First-principles data

Crystal & Case & Method & Remark & XPS chemical shift ΔE$_{b}$ of the In 3d level relative to its mean in the defect-free film [eV] \\
\hline
amorphous In-Zn mixed oxide with a molar In-to-Zn ratio of 1:1 & In atom (with a share of the trapped electrons; neighbours O at 2.14, 2.15 and 2.20 Å; nearest metal Zn at 2.71 Å; 1.45 Å from the defect) at an O vacancy (charge 0; the missing O was bonded to 1 In and 3 Zn; nearest metals In at 1.5 Å, Zn at 1.9 Å, Zn at 2.2 Å, Zn at 2.9 Å and Zn at 3.3 Å) & HSE06 ΔSCF on r2SCAN geometries & not checked against measurements; a learned potential made the glass & -0.29 \\